Crystal	Space group	System	Functional	Remark	Result
an isolated pair of neutral Cr and Te atoms	-	lowest electronic state found, spin-unrestricted	scalar-relativistic LDA	unlike r2SCAN's	net number of unpaired spins (0.3 Å apart) 2; net number of unpaired spins (1.1 Å apart) 2; net number of unpaired spins (1.2 Å apart) 0.00; net number of unpaired spins (1.3 Å apart) 4; net number of unpaired spins (1.4 Å apart) 4; net number of unpaired spins (1.5 Å apart) 2
ZnTe	F-43m	Ru on Zn's site	hybrid DFT (HSE06)	-	zero phonon line (electron capture at charge 0) 1.30 eV; relaxation energy (electron capture at charge 0) 0.20 eV; mean phonon energy (electron capture at charge 0) 21 meV; lower bound on the Huang Rhys factor (electron capture at charge 0) 9.6; classical barrier to nonradiative capture (electron capture at charge 0) 1.52 eV; emission peak if radiative (electron capture at charge 0) 1.10 eV
Cr–Fe pair (neutral atoms, isolated)	-	pair potential normalized to the Coulomb repulsion of the bare nuclei, lowest electronic state obtained	scalar-relativistic r2SCAN	not checked against measurements	screening function (1.8 Å apart) -8.08e-06; screening function (2 Å apart) -0.000147
gas-phase reaction SiCl(OiPr)3 → SiCl(OiPr)2 + OiPr	-	-	PBE0-D3(BJ)	-	Si-O distance to the leaving ligand in the reactant 1.613 Å; total Wiberg-Mayer bond order to the leaving ligand 0.80; relaxed force constant of the bond that breaks 520 N/m; Bader charge on the leaving ligand in the reactant -0.81 e; electronic dissociation energy to unrelaxed fragments 514 kJ/mol
hydroxylated (-111) face of monoclinic-phase HfO2 bearing 2.3 terminal and 2.3 bridging OH groups per square nanometer	-	N atom (bonded to 2 C and Si, and to Hf of the surface) of intact adsorbed SiMe2(NMe2)2, adsorbate coverage of 0.76 per nm²	HSE06 ΔSCF on r2SCAN+rVV10 geometries	not checked against measurements	core-level N 1s binding-energy shift (relative to N bonded to 2 C and Si in gaseous SiMe2(NMe2)2) 0.47 eV
gas-phase reaction SiMeCl3 + HF → SiMeFCl2 + HCl	-	-	transition-state theory on CCSD(T)//PBE0-D3(BJ)	not checked against measurements; the barrier from the reactants' complex may be much higher	log10 of the rate per molecule in s⁻¹ under 100 Pa of the co-reactant (200 °C) -11.2; log10 of the rate per molecule in s⁻¹ under 100 Pa of the co-reactant (300 °C) -8.8; log10 of the rate per molecule in s⁻¹ under 100 Pa of the co-reactant (400 °C) -7.0
Au substituting for Ti in amorphous Ti42C17N41	-	mean of the per-site values	PBEsol on r2SCAN geometries	not checked against measurements; a learned potential made the glass; some hops don't start from their lowest state; only 2 sites gave a value; sites were chosen for an easy hop of the host's atom	barrier to hop into a neighbouring Ti vacancy 0.16 eV
bare molybdenum(110)	-	reaction MoOF4 → MoOF3* + F* at a full inhibitor layer of bis(dimethylamino)dimethylsilane (bound by SiMe2(NMe2)2 → SiC6H17N2* + ½ H2; 2.0 per nm²), less one molecule per cell,, surface cell area 1.54 nm², p = 10 Pa	transition-state theory on optB88-vdW//r2SCAN+rVV10	not checked against measurements; with estimated vibrations	Arrhenius activation energy of the reaction from the adsorbed state (400 °C) 0.14 eV; log10 of the rate constant of the reaction from the adsorbed state in s⁻¹ (400 °C) 12.2; log10 of the reverse rate constant in s⁻¹ (400 °C) 10.1; log10 of the forward rate per site in s⁻¹, ignoring the reverse reaction (400 °C) 4.2